{"formula": "zinc-blende indium phosphide", "sg": "F-43m", "case": "interstitial Ti diffusion, 4+ charge state", "xc": "hybrid DFT (HSE06)", "migration barrier in all three dimensions [eV]": 2.28}
{"formula": "hexagonal boron nitride", "case": "interstitial Ag diffusion, 1+ charge state", "xc": "CCSD(T) embedded in RPA+", "remark": "In this method r2SCAN's two structures are level within 0.03 eV, so they probably aren't its own minimum and saddle, and its own barrier may be higher; this method missed its lab check", "hopping barrier within the (0 0 1) plane [eV]": 0.01}
{"formula": "rutile titanium dioxide", "case": "interstitial Cu diffusion, 1+ charge state", "xc": "CCSD(T) embedded in RPA+", "remark": "this method missed its lab check", "activation energy for migration along [0 0 1] [eV]": 0.18}
{"formula": "zinc-blende gallium arsenide", "case": "interstitial Mg diffusion, 2+ charge state", "xc": "DFT (r2SCAN)", "migration energy for three-dimensional diffusion [eV]": 0.85}
{"formula": "zinc-blende gallium phosphide", "case": "interstitial Ag diffusion, 1+ charge state", "xc": "hybrid DFT (HSE06)", "migration energy for three-dimensional diffusion [eV]": 0.40}
{"formula": "orthorhombic disilicon dinitride oxide", "sg": "Cmc21", "case": "interstitial Mo diffusion, 2+ charge state, unpaired electrons: 4", "xc": "DFT (r2SCAN)", "migration barrier Em in the [0 0 1] direction [eV]": 0.47}
{"formula": "BAs", "case": "Co migration by the interstitial mechanism, zinc-blende, charge +1, unpaired electrons: 2", "xc": "RPA+ on HSE06's orbitals", "remark": "this method missed its lab check", "migration energy for three-dimensional diffusion [eV]": 1.96}
{"formula": "bixbyite indium oxide", "case": "vacancy-assisted diffusion of substitutional F on O sites, 1+ charge state", "xc": "DFT (r2SCAN)", "remark": "r2SCAN's barrier changed by -0.48 eV from the smaller supercell to the larger, so it may not be converged in the cell's size; The final single points moved r2SCAN's barrier by +0.17 eV, so it depends on the k-points, or on which electronic state a run finds; At the lowest form or the saddle a carrier is only weakly bound, and spreads over much of the supercell; this method missed its lab check", "migration energy for three-dimensional diffusion [eV]": 1.38}
{"formula": "β-gallium oxide", "sg": "C2/m", "case": "vacancy-assisted diffusion of substitutional Hf on Ga sites, 2- charge state", "xc": "hybrid DFT (HSE06)", "remark": "r2SCAN's barrier changed by -0.35 eV from the smaller supercell to the larger, so it may not be converged in the cell's size", "migration barrier Em in the [0 1 0] direction [eV]": 2.54, "energy at the top of the highest solute-atom jump [eV]": 2.54}
{"formula": "ZnS", "case": "Si migration by the interstitial mechanism, zinc-blende, charge +4", "xc": "hybrid DFT (HSE06)", "remark": "In r2SCAN a form with the displaced host atom further from the guest, or the host further rearranged, lies up to 0.5 eV below the lowest compact form; this method missed its lab check", "migration energy for three-dimensional diffusion [eV]": 2.35}
{"formula": "bcc tantalum", "sg": "Im-3m", "case": "interstitial B diffusion", "xc": "DFT (r2SCAN)", "migration barrier in all three dimensions [eV]": 1.05}
{"formula": "hexagonal lanthanum oxide", "sg": "P-3m1", "case": "interstitial Mn diffusion, 3+ charge state, unpaired electrons: 4", "xc": "hybrid DFT (HSE06)", "remark": "The lowest form's or the saddle's largest moves, in the smaller cell and then in HSE06, add up to over 0.8 Å, so HSE06's value is less sure", "barrier to migration along the (0 0 1) plane [eV]": 1.14}
{"formula": "4H-silicon carbide", "case": "interstitial Cl diffusion, 1- charge state", "xc": "CCSD(T) embedded in RPA+", "remark": "this method missed its lab check", "hopping barrier within the (0 0 1) plane [eV]": 1.22}
{"formula": "Lu6Ge4O17", "sg": "P2/c", "case": "Lu vacancy hopping, ion charge: 3, path: the easiest", "xc": "HSE06 on a learned potential's paths", "E_mig [eV]": 1.73}
{"formula": "T′-La2CuO4", "sg": "I4/mmm", "case": "O migration by the vacancy mechanism, charge: -2, path: the easiest", "xc": "r2SCAN on a learned potential's paths", "E_mig [eV]": 0.79}
{"formula": "zinc-blende ZnTe", "case": "interstitial Mg diffusion, 2+ charge state", "xc": "RPA+ on r2SCAN's orbitals", "remark": "this method missed its lab check", "migration energy for three-dimensional diffusion [eV]": 0.57}
{"formula": "fluorite-type barium fluoride", "case": "Ba vacancy hopping, 2- charge state", "xc": "DFT (r2SCAN)", "remark": "not checked against measurements", "migration barrier for the shortest hop (4.38 Å) [eV]": 2.07}
{"formula": "θ-alumina", "sg": "C2/m", "case": "vacancy-assisted diffusion of substitutional Hf on Al sites, 2- charge state", "xc": "hybrid DFT (HSE06)", "migration barrier Em in the [0 1 0] direction [eV]": 2.46, "energy at the top of the highest solute-atom jump [eV]": 1.95}
{"formula": "Y5Si3", "sg": "P63/mcm", "case": "Y migration by the vacancy mechanism, path: the easiest", "xc": "r2SCAN on a learned potential's paths", "E_mig [eV]": 1.09}
{"formula": "bixbyite scandium oxide", "sg": "Ia-3", "case": "vacancy-assisted diffusion of substitutional Sn on Sc sites, 2- charge state", "xc": "hybrid DFT (HSE06)", "migration barrier in all three dimensions [eV]": 2.84, "energy at the top of the highest solute-atom jump [eV]": 2.84}
{"formula": "diamond-cubic carbon", "case": "interstitial Cl diffusion, 1- charge state", "xc": "RPA+ on HSE06's orbitals", "remark": "The program warned of excitonic_instability at the lowest form or on the highest hop, so an electronic state may not be the lowest; At the highest saddle the closed shell isn't the lowest electronic state; If the spin changes on the way, to 2 unpaired electrons, the barrier in r2SCAN could be as low as 2.56 eV; If the spin changes on the way, to 2 unpaired electrons, the barrier in HSE06 could be as low as 2.89 eV; HSE06's own value at that k-point differs by 0.39 eV from that with the cell's usual sampling, so the defect's levels disperse or its state differs; not checked against measurements", "migration energy for three-dimensional diffusion [eV]": 2.89}
{"formula": "HfSiO4", "sg": "I41/amd", "case": "Pd migration by the interstitial mechanism, zircon-type, charge +2", "xc": "DFT (r2SCAN)", "migration barrier Em in the [0 0 1] direction [eV]": 0.89, "upper-bound migration barrier for 3D percolation [eV]": 2.64}
{"formula": "ordered AlSb0.5As0.5", "sg": "P-4m2", "case": "interstitial Al diffusion, ion charge: 3, path: the easiest", "xc": "HSE06 on a learned potential's paths", "E_mig [eV]": 0.53}
{"formula": "diamond-cubic silicon", "case": "interstitial Ru diffusion, neutral charge state, unpaired electrons: 2", "xc": "hybrid DFT (HSE06)", "remark": "By the program's test, r2SCAN's top is a crossing of two electronic states, and not a smooth saddle", "migration energy for three-dimensional diffusion [eV]": 1.11}